DFT results

With r²SCAN, we obtain for MgCd4S2Se3 (R3m, rhombohedral) (uniaxial [0001] strain of -3%) a ΔE vs. the undeformed cell of 4.835 meV per atom and a longitudinal stress in uniaxial tension (+) or compression (−) of -1.871 GPa.
With r2SCAN+rVV10, we obtain for K2PbGeBr6 (R3, rhombohedral) (remark: doubtful: it includes the strain energy of another functional's geometry) a formation energy of -1.44 eV per atom.
Calculations on Ba3SrNb2O9 (P-3m1, trigonal) (ε_biax = -1.5% in the (10-10) plane) with r²SCAN (remark: without LO-TO splitting) yield a highest phonon wavenumber at q = 0 (without LO–TO splitting) of 843 cm-1.
With r2SCAN+D4, we obtain for Cs2AgAs (Cmcm, orthorhombic) (ε_biax = +4.5% in the (001) plane) a static dielectric constant κ of 12.1.